| Compound | Symmetry | System | Method | Remark | a_iso(⁶⁷Zn) [MHz] | Axial component (A∥ − A_iso)/2 of the ⁶⁷Zn hyperfine tensor [MHz] |
|---|---|---|---|---|---|---|
| InGaZnO4 | P2/m | F on O's site next to N on O's site, Ga and Zn ordered in rows, charge +1, spin 1/2, on the O site with 2 Ga and 2 Zn at a mean 2.03 Å and the O site with 3 In and 1 Zn at a mean 2.12 Å, about Cs symmetry, nucleus: Zn with 3 O at 1.94 to 2.15 Å, 1 N at 1.95 Å and 1 F at 2.20 Å, 1.95 Å from the atom with the most spin | HSE06 | the isotropic part lacks core polarization | -27.8 | -1.44 |